Simulation summary

At the harmonic transition-state theory on rev-vdW-DF2 level, the reaction Rh(CH3C(O)CHC(CH2)O)(acac)2* → Rh(acac)2* + CH3C(O)CHC(CH2)O* on Rh(111) precovered with 23.5 B per nm² (1.57 nm² cell, acac: acetylacetonate) (remark: this method missed its lab check on clean surfaces' barriers; the surface itself rearranges; the layer rearranges into a lower form than its reference; the layer has a lower arrangement that the search missed; counts from the reactant's rearranged layer; the search may have missed a lower arrangement of the layer) shows a log10 of the forward rate constant in s⁻¹ (200 °C) of 8.9, a log10 of the forward rate constant in s⁻¹ (300 °C) of 9.7 and a log10 of the forward rate constant in s⁻¹ (400 °C) of 10.4.
According to harmonic transition-state theory on r2SCAN+rVV10//rev-vdW-DF2, RhCl(CO)<sub>2</sub>(ads) → Rh(CO)<sub>2</sub>(ads) + Cl(ads) over Cl-precovered (5.9 per nm²) Al/Rh-terminated RhAl(110) (A = 1.01 nm²) (remark: the same calculation in rev-vdW-DF2 missed its lab check on clean surfaces' barriers; an adsorbed state may be short-lived; the saddle has no imaginary mode on a rigid slab; may be too fast, as any rise to the separated fragments isn't counted) has a log10 of the forward rate constant in s⁻¹ (200 °C) of 12.1, a log10 of the forward rate constant in s⁻¹ (300 °C) of 12.1 and a log10 of the forward rate constant in s⁻¹ (400 °C) of 12.1.
According to harmonic transition-state theory on RPBE//rev-vdW-DF2, the reaction Zn(Me-amd)* → Zn* + Me-amd* on Co(0001) (Me-amd: N,N'-dimethylacetamidinate) (remark: the saddle has no imaginary mode on a rigid slab) has a log10 of the forward rate constant in s⁻¹ (200 °C) of 4.2, a log10 of the forward rate constant in s⁻¹ (300 °C) of 5.5, a log10 of the forward rate constant in s⁻¹ (400 °C) of 6.3 and a log10 of the backward rate constant in s⁻¹ (300 °C, per site at unit coverages) of 4.5.
At the harmonic transition-state theory on rev-vdW-DF2 level, MoO<sub>2</sub>I<sub>2</sub>* → MoO<sub>2</sub>I* + I* on Mo(110) precovered with 7.1 CH<sub>3</sub>/nm² (A = 1.12 nm²) (remark: this method missed its lab check on clean surfaces' barriers; the barrier may be too high, as the path starts above the reactants' lowest state; the saddle has no imaginary mode on a rigid slab; DFT didn't follow the whole path; may be too fast, as any rise to the separated fragments isn't counted) shows a log10 of the forward rate constant in s⁻¹ (200 °C) of 2.6, a log10 of the forward rate constant in s⁻¹ (300 °C) of 4.3, a log10 of the forward rate constant in s⁻¹ (400 °C) of 5.4 and a log10 of the reaction probability per collision from the gas (300 °C, if the layer doesn't block it) of 0.0.
According to harmonic transition-state theory on r2SCAN+rVV10//rev-vdW-DF2, the reaction SiH<sub>2</sub>I<sub>2</sub>* → SiH<sub>2</sub>I* + I* on Si-terminated IrSi(011) (axes b < a < c) precovered with 19.1 Ir per nm² (A = 1.57 nm²) (remark: the same calculation in rev-vdW-DF2 missed its lab check on clean surfaces' barriers; it may split as it lands; the surface itself rearranges; the saddle is mainly another motion than the bond's breaking) has a log10 of the forward rate constant in s⁻¹ (200 °C) of 8.2, a log10 of the forward rate constant in s⁻¹ (300 °C) of 9.0 and a log10 of the forward rate constant in s⁻¹ (400 °C) of 9.5.
According to harmonic transition-state theory on r2SCAN+rVV10//rev-vdW-DF2, the reaction Cu(acac)2* + H* → Cu(acac)* + Hacac* on Al/Cu-terminated η2-CuAl(001) (axes b < c < a) (Hacac: acetylacetone (enol), acac: acetylacetonate) (remark: the same calculation in rev-vdW-DF2 missed its lab check on barriers; the path's real top is probably higher; only an estimate, as no saddle converged) has a log10 of the forward rate constant in s⁻¹ (200 °C, per site at unit coverages) of -5.5, a log10 of the forward rate constant in s⁻¹ (300 °C, per site at unit coverages) of -2.4, a log10 of the forward rate constant in s⁻¹ (400 °C, per site at unit coverages) of -0.2 and a log10 of the backward rate constant in s⁻¹ (300 °C, per site at unit coverages) of -4.4.
According to harmonic transition-state theory on rev-vdW-DF2, dissociation of Al(CH<sub>3</sub>CH(CH<sub>2</sub>)CH<sub>3</sub>)2* into Al(CH<sub>3</sub>CH(CH<sub>2</sub>)CH<sub>3</sub>)* and CH<sub>3</sub>CH(CH<sub>2</sub>)CH<sub>3</sub>* on Al-terminated NiAl(100) (remark: this method missed its lab check on barriers; the saddle has no imaginary mode on a rigid slab; the barrier may be too low, as DFT didn't follow the whole path) has a log10 of the forward rate constant in s⁻¹ (200 °C) of 10.9, a log10 of the forward rate constant in s⁻¹ (300 °C) of 11.2, a log10 of the forward rate constant in s⁻¹ (400 °C) of 11.5 and a log10 of the backward rate constant in s⁻¹ (300 °C, per site at unit coverages) of 3.7.
At the harmonic transition-state theory on RPBE//rev-vdW-DF2 level, the reaction AlH3(N(CH3)3)* → AlH2(N(CH3)3)* + H* on Al-terminated Al3Ta(110) precovered with 8.6 CH3O per nm² (1.4 nm² cell) (remark: an adsorbed state may be short-lived; it may split as it lands; the layer has a lower arrangement that the search missed; the surface itself rearranges; the layer rearranges into a higher form than its reference, and a lower one may exist; only an estimate, as no saddle converged; may be too fast, as any rise to the separated fragments isn't counted; the reactant is unbound in this method, so this means little) shows a log10 of the forward rate constant in s⁻¹ (200 °C) of -5.1, a log10 of the forward rate constant in s⁻¹ (300 °C) of -2.5 and a log10 of the forward rate constant in s⁻¹ (400 °C) of -0.7.
At the harmonic transition-state theory on RPBE//rev-vdW-DF2 level, SiHCl<sub>3</sub>(ads) → SiHCl<sub>2</sub>(ads) + Cl(ads) on Me-amd-precovered (1.9 nm⁻²) Ni/Si-terminated NiSi(111) (1.54 nm² cell, Me-amd: N,N'-dimethylacetamidinate) (remark: the layer rearranges into a higher form than its reference, and a lower one may exist; the search may have missed a lower arrangement of the layer; the path may rise further; only an estimate, as no saddle converged; the reactant is unbound in this method, so this means little) shows a log10 of the forward rate constant in s⁻¹ (200 °C) of 2.0, a log10 of the forward rate constant in s⁻¹ (300 °C) of 3.7 and a log10 of the forward rate constant in s⁻¹ (400 °C) of 4.9.
At the harmonic transition-state theory on rev-vdW-DF2 level, the reaction Al(acac)I2* → AlI2* + acac* on Al/Cu-terminated θ-CuAl2(101) (acac: acetylacetonate) (remark: this method missed its lab check on barriers; the path may rise further; only an estimate, as no saddle converged) shows a log10 of the forward rate constant in s⁻¹ (200 °C) of 12.5, a log10 of the forward rate constant in s⁻¹ (300 °C) of 13.0, a log10 of the forward rate constant in s⁻¹ (400 °C) of 13.1 and a log10 of the reaction probability per collision from the gas (300 °C) of 0.0.
According to harmonic transition-state theory on rev-vdW-DF2, RhF<sub>6</sub>(ads) → RhF<sub>5</sub>(ads) + F(ads) on Si-terminated RhSi(011), MnP structure with axes b < a < c, at an Cl precoverage of 7.6 nm⁻² (A = 1.58 nm²) (remark: this method missed its lab check on clean surfaces' barriers; the layer rearranges into a higher form than its reference, and a lower one may exist; an adsorbed state may be short-lived; it may split as it lands; may be too fast, as any rise to the separated fragments isn't counted) has a log10 of the forward rate constant in s⁻¹ (200 °C) of 10.2, a log10 of the forward rate constant in s⁻¹ (300 °C) of 10.6 and a log10 of the forward rate constant in s⁻¹ (400 °C) of 11.0.
At the harmonic transition-state theory on r2SCAN+rVV10//rev-vdW-DF2 level, the reaction Hf(NH2)Cp2Cl* + H* → Hf(NH2)Cp2* + HCl* on Hf/N-terminated HfN(100) (remark: the same calculation in rev-vdW-DF2 missed its lab check on barriers; the path may rise further; the barrier may be far too high, as the path may not begin at the reactant's lowest pose; only an estimate, as no saddle converged; a reactant or product has no intact minimum) shows a log10 of the forward rate constant in s⁻¹ (200 °C, per site at unit coverages) of -34.5, a log10 of the forward rate constant in s⁻¹ (300 °C, per site at unit coverages) of -26.0 and a log10 of the forward rate constant in s⁻¹ (400 °C, per site at unit coverages) of -20.1.
According to harmonic transition-state theory on optB88-vdW//rev-vdW-DF2, the reaction Ti(N(CH3)2)2Cl2* → Ti(CH3NCH2)(N(CH3)2)Cl2* + H* on Al-terminated Al3Ti(110) precovered with 2.9 CH3CH(CH2)CH3 per nm² (A = 1.4 nm²) (remark: the same calculation in rev-vdW-DF2 missed its lab check on clean surfaces' barriers; the layer rearranges into a higher form than its reference, and a lower one may exist; the search may have missed a lower arrangement of the layer; may be too fast, as any rise to the separated fragments isn't counted) has a log10 of the forward rate constant in s⁻¹ (200 °C) of -2.1, a log10 of the forward rate constant in s⁻¹ (300 °C) of 0.6, a log10 of the forward rate constant in s⁻¹ (400 °C) of 2.5 and a log10 of the reaction probability per collision from the gas (300 °C, if the layer doesn't block it) of -12.1.
At the harmonic transition-state theory on RPBE//rev-vdW-DF2 level, breakdown of SiCl<sub>2</sub>(CH<sub>3</sub>)<sub>2</sub> already adsorbed on copper (111) into SiCl<sub>2</sub>CH<sub>3</sub>* and CH<sub>3</sub>* (remark: the reactant is unbound in this method, so this means little) shows a log10 of the forward rate constant in s⁻¹ (200 °C) of -15.6, a log10 of the forward rate constant in s⁻¹ (300 °C) of -10.6 and a log10 of the forward rate constant in s⁻¹ (400 °C) of -7.0.
At the harmonic transition-state theory on RPBE//rev-vdW-DF2 level, the N<sub>2</sub>H<sub>4</sub>* → 2 NH<sub>2</sub>* step on the Ir(111) surface at an EtCp precoverage of 1.9 per nm² (A = 1.61 nm²) shows a log10 of the forward rate constant in s⁻¹ (200 °C) of 7.3, a log10 of the forward rate constant in s⁻¹ (300 °C) of 8.1, a log10 of the forward rate constant in s⁻¹ (400 °C) of 8.7 and a log10 of the backward rate constant in s⁻¹ (300 °C, per site at unit coverages) of 6.6.
At the harmonic transition-state theory on r2SCAN+rVV10//rev-vdW-DF2 level, bond scission in NbBr<sub>5</sub>* yielding NbBr<sub>4</sub>* + Br* on Si-terminated NbSi<sub>2</sub>(10-12) after adsorption of an additional 13.7 Si atoms nm⁻² (A = 1.53 nm²) (remark: the same calculation in rev-vdW-DF2 missed its lab check on clean surfaces' barriers; the surface itself rearranges; the layer has a lower arrangement that the search missed; the barrier may be too high, as the path starts above the reactants' lowest state; may be too fast, as any rise to the separated fragments isn't counted) shows a log10 of the forward rate constant in s⁻¹ (200 °C) of 6.0, a log10 of the forward rate constant in s⁻¹ (300 °C) of 7.3 and a log10 of the forward rate constant in s⁻¹ (400 °C) of 8.1.
According to harmonic transition-state theory on r2SCAN+rVV10//rev-vdW-DF2, the CH<sub>2</sub>CHCH + O → CH<sub>2</sub>CHC + OH reaction with all species adsorbed on Pt(111) (remark: the same calculation in rev-vdW-DF2 missed its lab check on barriers) has a log10 of the forward rate constant in s⁻¹ (200 °C, per site at unit coverages) of -0.6, a log10 of the forward rate constant in s⁻¹ (300 °C, per site at unit coverages) of 1.9, a log10 of the forward rate constant in s⁻¹ (400 °C, per site at unit coverages) of 3.6 and a log10 of the backward rate constant in s⁻¹ (300 °C, per site at unit coverages) of 0.5.
At the harmonic transition-state theory on RPBE//rev-vdW-DF2 level, bond cleavage in CH<sub>3</sub>OH* to yield CH<sub>2</sub>OH* and H* on Ru(0001) with an acetylacetonate adlayer of 2.5 ligands nm⁻² (1.59 nm² cell, acac: acetylacetonate) (remark: the barrier may be too high, as the path starts above the reactants' lowest state; the reactant is unbound in this method, so this means little) shows a log10 of the forward rate constant in s⁻¹ (200 °C) of 12.0, a log10 of the forward rate constant in s⁻¹ (300 °C) of 12.1 and a log10 of the forward rate constant in s⁻¹ (400 °C) of 12.1.
According to harmonic transition-state theory on rev-vdW-DF2, H transfer to the surface (SiH<sub>3</sub>N(CH<sub>3</sub>)<sub>2</sub>* → SiH<sub>2</sub>N(CH<sub>3</sub>)<sub>2</sub>* + H*) on the Si-terminated Mo<sub>3</sub>Si(110) slab with a preadsorbed O layer of 16.3 atoms nm⁻² (A = 1.35 nm²) (remark: this method missed its lab check on clean surfaces' barriers; the surface itself rearranges; the layer rearranges into a lower form than its reference; it may split as it lands; counts from the reactant's rearranged layer; the top may be too high, as its layer is in a higher form than the reactant's; the search may have missed a lower arrangement of the layer; may include a further rebuilding of the surface; may be too fast, as any rise to the separated fragments isn't counted) has a log10 of the forward rate constant in s⁻¹ (200 °C) of -0.1, a log10 of the forward rate constant in s⁻¹ (300 °C) of 2.2 and a log10 of the forward rate constant in s⁻¹ (400 °C) of 3.8.
At the harmonic transition-state theory on optB88-vdW//rev-vdW-DF2 level, the reaction Mo(N(CH3)2)4* → Mo(CH3NCH2)(N(CH3)2)3* + H* on Si-terminated tetragonal MoSi2(112) precovered with 4.8 CH3 per nm² (1.65 nm² cell) (remark: the same calculation in rev-vdW-DF2 missed its lab check on clean surfaces' barriers; the barrier may be too high, as the path starts above the reactants' lowest state; may be too fast, as any rise to the separated fragments isn't counted) shows a log10 of the forward rate constant in s⁻¹ (200 °C) of -8.9, a log10 of the forward rate constant in s⁻¹ (300 °C) of -5.4, a log10 of the forward rate constant in s⁻¹ (400 °C) of -3.0 and a log10 of the reaction probability per collision from the gas (300 °C, if the layer doesn't block it) of -16.1.
According to harmonic transition-state theory on r2SCAN+rVV10//rev-vdW-DF2, the elementary step Si<sub>3</sub>H<sub>8</sub>* → SiH<sub>3</sub>SiHSiH<sub>3</sub>* + H* on δ-phase Ni<sub>2</sub>Si(100) in the b < a < c axis setting (Ni termination) with Si pre-adsorbed at 13.4 per nm² (A = 1.05 nm²) (remark: the same calculation in rev-vdW-DF2 missed its lab check on clean surfaces' barriers) has a log10 of the forward rate constant in s⁻¹ (200 °C) of 9.8, a log10 of the forward rate constant in s⁻¹ (300 °C) of 10.2, a log10 of the forward rate constant in s⁻¹ (400 °C) of 10.6 and a log10 of the reaction probability per collision from the gas (300 °C) of -1.4.
According to harmonic transition-state theory on RPBE//rev-vdW-DF2, the Al(CH<sub>3</sub>)<sub>2</sub>Cl* → Al(CH<sub>3</sub>)Cl* + CH<sub>3</sub>* step on a mixed Al/Co-terminated CoAl(110) slab carrying 3.3 co-adsorbed CH<sub>2</sub>CHCH<sub>2</sub> per nm² (A = 0.91 nm²) (remark: the barrier may be too high, as the path starts above the reactants' lowest state; the saddle has no imaginary mode on a rigid slab; may be too fast, as any rise to the separated fragments isn't counted; the reactant is unbound in this method, so this means little) has a log10 of the forward rate constant in s⁻¹ (200 °C) of 4.7, a log10 of the forward rate constant in s⁻¹ (300 °C) of 6.0 and a log10 of the forward rate constant in s⁻¹ (400 °C) of 6.9.
According to harmonic transition-state theory on r2SCAN+rVV10//rev-vdW-DF2, the surface reaction SiHCl<sub>2</sub>_ads → SiHCl_ads + Cl_ads on Ti<sub>5</sub>Si<sub>3</sub>(0001), Si/Ti termination (remark: the same calculation in rev-vdW-DF2 missed its lab check on barriers; run without spin, with rev-vdW-DF2's change with spin added; the program warned about an electronic state; no saddle was found on the path) has a log10 of the forward rate constant in s⁻¹ (200 °C) of 8.7, a log10 of the forward rate constant in s⁻¹ (300 °C) of 9.7, a log10 of the forward rate constant in s⁻¹ (400 °C) of 10.5 and a log10 of the backward rate constant in s⁻¹ (300 °C, per site at unit coverages) of -1.5.
According to harmonic transition-state theory on rev-vdW-DF2, the reaction chd* → cyclo[CH2CHCHCHCHCH]* + H* on Al/Ru-terminated RuAl(110) (chd: 1,3-cyclohexadiene) (remark: this method missed its lab check on barriers) has a log10 of the forward rate constant in s⁻¹ (200 °C) of 11.7, a log10 of the forward rate constant in s⁻¹ (300 °C) of 11.9, a log10 of the forward rate constant in s⁻¹ (400 °C) of 12.0, a log10 of the backward rate constant in s⁻¹ (300 °C, per site at unit coverages) of 6.9 and a log10 of the reaction probability per collision from the gas (300 °C) of 0.0.
According to harmonic transition-state theory on r2SCAN+rVV10//rev-vdW-DF2, dissociation of adsorbed Zr(C<sub>2</sub>H<sub>5</sub>)F<sub>3</sub> into Zr(C<sub>2</sub>H<sub>4</sub>)F<sub>3</sub>* and H* on Al-terminated ZrAl<sub>3</sub>(110) (D0₂₃ structure) (remark: the same calculation in rev-vdW-DF2 missed its lab check on barriers; the barrier may be too low, as DFT didn't follow the whole path) has a log10 of the forward rate constant in s⁻¹ (200 °C) of 7.8, a log10 of the forward rate constant in s⁻¹ (300 °C) of 8.7, a log10 of the forward rate constant in s⁻¹ (400 °C) of 9.4 and a log10 of the backward rate constant in s⁻¹ (300 °C, per site at unit coverages) of 8.8.
According to harmonic transition-state theory on optB88-vdW//rev-vdW-DF2, *SiH<sub>2</sub>Br<sub>2</sub> → *SiH<sub>2</sub>Br + *Br on Mo<sub>5</sub>Si<sub>3</sub>(110) (Si-terminated) (remark: the same calculation in rev-vdW-DF2 missed its lab check on barriers; it probably has a faster way to split) has a log10 of the forward rate constant in s⁻¹ (200 °C) of 5.8, a log10 of the forward rate constant in s⁻¹ (300 °C) of 7.0, a log10 of the forward rate constant in s⁻¹ (400 °C) of 7.9, a log10 of the backward rate constant in s⁻¹ (300 °C, per site at unit coverages) of -2.7 and a log10 of the reaction probability per collision from the gas (300 °C) of 0.0.
According to harmonic transition-state theory on r2SCAN+rVV10//rev-vdW-DF2, CH<sub>2</sub>CNCCH* → CHCN* + CH<sub>2</sub>C* on Co/Si-terminated CoSi<sub>2</sub>(110) (remark: the same calculation in rev-vdW-DF2 missed its lab check on barriers; the barrier may be far too high, as the path may not begin at the reactant's lowest pose) has a log10 of the forward rate constant in s⁻¹ (200 °C) of -2.7, a log10 of the forward rate constant in s⁻¹ (300 °C) of 0.3, a log10 of the forward rate constant in s⁻¹ (400 °C) of 2.3, a log10 of the backward rate constant in s⁻¹ (300 °C, per site at unit coverages) of 1.8 and a log10 of the reaction probability per collision from the gas (300 °C) of 0.0.
According to harmonic transition-state theory on rev-vdW-DF2, the reaction W((CH3)3CN)* → W(CH3C(CH2)(CH3)N)* + H* on W(110) (remark: this method missed its lab check on barriers; a bond is so stretched that an adsorbate may be little more than its pieces; a ligand is bound by another atom than usual; the barrier may be too low, as DFT didn't follow the whole path) has a log10 of the forward rate constant in s⁻¹ (200 °C) of 6.5, a log10 of the forward rate constant in s⁻¹ (300 °C) of 7.6 and a log10 of the forward rate constant in s⁻¹ (400 °C) of 8.3.
At the harmonic transition-state theory on r2SCAN+rVV10//rev-vdW-DF2 level, the reaction Al(C2H5)3* → Al(C2H5)2* + C2H5* on Al-terminated γ-TiAl(110) precovered with 3.7 N(CH3)2 per nm² (A = 1.37 nm²) (remark: the same calculation in rev-vdW-DF2 missed its lab check on clean surfaces' barriers; it may split as it lands; the barrier may be far too high, as the path may not begin at the reactant's lowest pose; the layer rearranges into a higher form than its reference, and a lower one may exist; getting through the layer probably has a higher barrier; the slab's lower magnetic state isn't used; may be too fast, as any rise to the separated fragments isn't counted) shows a log10 of the forward rate constant in s⁻¹ (200 °C) of 3.2, a log10 of the forward rate constant in s⁻¹ (300 °C) of 4.6 and a log10 of the forward rate constant in s⁻¹ (400 °C) of 5.5.
According to harmonic transition-state theory on r2SCAN+rVV10//rev-vdW-DF2, Si<sub>3</sub>H<sub>8</sub>* + Cl* → SiH<sub>3</sub>SiH<sub>2</sub>SiH<sub>2</sub>* + HCl* on Si/Ti-terminated C54-type TiSi<sub>2</sub>(131) (a < b < c setting) (remark: the same calculation in rev-vdW-DF2 missed its lab check on barriers; close to its periodic image, so may depend on the cell's size; a reactant or product has no intact minimum) has a log10 of the forward rate constant in s⁻¹ (200 °C, per site at unit coverages) of -10.6, a log10 of the forward rate constant in s⁻¹ (300 °C, per site at unit coverages) of -6.5 and a log10 of the forward rate constant in s⁻¹ (400 °C, per site at unit coverages) of -3.6.
According to harmonic transition-state theory on RPBE//rev-vdW-DF2, the SiHCl<sub>3</sub>* → SiHCl<sub>2</sub>* + Cl* step on Si-terminated t-WSi<sub>2</sub>(112) at a CH<sub>3</sub> precoverage of 4.8 nm⁻² (A = 1.24 nm²) (remark: the barrier may be too high, as the path starts above the reactants' lowest state; the layer rearranges into a higher form than its reference, and a lower one may exist; the reactant is unbound in this method, so this means little) has a log10 of the forward rate constant in s⁻¹ (200 °C) of -16.0, a log10 of the forward rate constant in s⁻¹ (300 °C) of -11.2 and a log10 of the forward rate constant in s⁻¹ (400 °C) of -7.8.
At the harmonic transition-state theory on RPBE//rev-vdW-DF2 level, the reaction NiCp(NO)* → Ni(cyclo[CCHCHCHCH])(NO)* + H* on Al-terminated Ni2Al3(10-11) (remark: it probably has a faster way to split; only an estimate, as no saddle converged; further bonds break past the saddle) shows a log10 of the forward rate constant in s⁻¹ (200 °C) of 7.5, a log10 of the forward rate constant in s⁻¹ (300 °C) of 8.6, a log10 of the forward rate constant in s⁻¹ (400 °C) of 9.4, a log10 of the backward rate constant in s⁻¹ (300 °C, per site at unit coverages) of 8.4 and a log10 of the reaction probability per collision from the gas (300 °C) of 0.0.